Calculated properties

| Crystal | Symmetry | Theory | Remark | Magnetization M [μB/atom] |
|---|---|---|---|---|
| TaIrBe | P-62m | r2SCAN meta-GGA | - | 0.00 |
| B1 Eu1 Ga1 S4 | #23 | r2SCAN meta-GGA | - | 1.00 |
| YAlO | P4/nmm | DFT (PBE) | - | 0.00 |
| As1 Br1 Cd1 O2 | #1 | HSE06+D3 | - | 0.00 |
| orthorhombic perovskite KHgF3 | - | r2SCAN+rVV10 | - | 0.00 |
| intermetallic FeIr | #221 | DFT (PBE) | - | 0.00 |
| Al1 Li1 P2 S6 | #15 | r2SCAN+rVV10 | - | 0.00 |
| mercury chloride HgCl2 | #62 | r2SCAN+rVV10 | - | 0.00 |
| calcium aluminum silicide CaAlSi | #62 | r2SCAN meta-GGA | - | 0.00 |
| H2 Mg1 O8 S2 | #14 | HSE06+D3 | - | 0.00 |
| Ta9S | P4/nmm | r2SCAN+rVV10 | - | 0.00 |
| yttrium gold sulfide YAuS2 | #166 | r2SCAN+rVV10 | - | 0.00 |
| Fe5Nb2O12 | R3 | r2SCAN+rVV10 | - | 0.21 |
| potassium vanadium oxide K2V2O5 | #9 | r2SCAN+U | - | 0.22 |
| C1 Ni2 Si1 Ta3 | #227 | r2SCAN meta-GGA | - | 0.00 |
| lead aluminum fluoride PbAlF5 | #65 | r2SCAN+rVV10 | - | 0.00 |
| potassium iron chloride K3Fe4Cl12 | #6 | r2SCAN+U+rVV10 | the magnetic order is undecided | 0.40 |
| vacancy-ordered double perovskite Rb2PbCl6 | #225 | DFT (PBE) | - | 0.00 |
| uranium aluminum silicide UAlSi | #109 | r2SCAN meta-GGA | - | 0.00 |
| gallium aluminum oxide GaAl3O6 | #146 | r2SCAN meta-GGA | - | 0.00 |
| lithium molybdenum telluride LiMo3Te3 | #176 | r2SCAN meta-GGA | - | 0.00 |
| TiNiIn2 | Cmcm | r2SCAN meta-GGA | - | 0.00 |
| sodium iridium sulfide NaIrS2 | #164 | r2SCAN+rVV10 | - | 0.00 |
| BaAg2Ge2 | I4/mmm | DFT (PBEsol) | - | 0.00 |
| zinc hafnium tantalum oxide Zn2Hf3Ta2O13 | #1 | HSE06 hybrid DFT | - | 0.00 |
| actinium iron germanide AcFe2Ge2 | #139 | r2SCAN meta-GGA | - | 0.00 |
| lithium rhodium sulfide LiRh4S8 | #164 | r2SCAN meta-GGA | - | 0.00 |
| CsRuO3F3 | R3 | r2SCAN+rVV10 | - | 0.00 |
| lead selenide PbSe | #88 | r2SCAN+rVV10 | - | 0.00 |
| Co1 Ge1 Te1 | #14 | DFT (PBE) | - | 0.00 |
| intermetallic NaY3Zn2Bi4 | #194 | r2SCAN meta-GGA | - | 0.00 |
| SrAuIn | Pnma | DFT (PBE) | - | 0.00 |